[PBEsol on HSE06 geometries] C (Fd-3m), O on C's site next to a vacancy of C, charge +1, spin 1/2, about Cs symmetry, nucleus: C with 3 C at 1.49 to 1.51 Å, with the most spin, mean of 2 alike (remark: may be spin-contaminated): carbon-13 contact hyperfine coupling = 147 MHz, axial component b of the carbon-13 hyperfine tensor (A∥ = a + 2b) = 46.3 MHz, spin-up minus spin-down electron count in the atom's Voronoi cell = 0.433 electrons
[HSE] 4H-SiC (P63mc), S on C's site next to a vacancy of C, 4H polytype, charge +1, spin 1/2, on the hexagonal site of C and the quasi-cubic site of C, about Cs symmetry, nucleus: C with 4 Si at 1.87 to 2.01 Å, 3.46 Å from the atom with the most spin, mean of 2 alike: carbon-13 contact hyperfine coupling = 35.8 MHz, axial component b of the carbon-13 hyperfine tensor (A∥ = a + 2b) = 4.62 MHz, spin-up minus spin-down electron count in the atom's Voronoi cell = 0.048 electrons, Ns↑ − Ns↓ in the atom's PAW sphere = 0.006 electrons, p-projected spin magnetization within the atom's PAW sphere = 0.025 electrons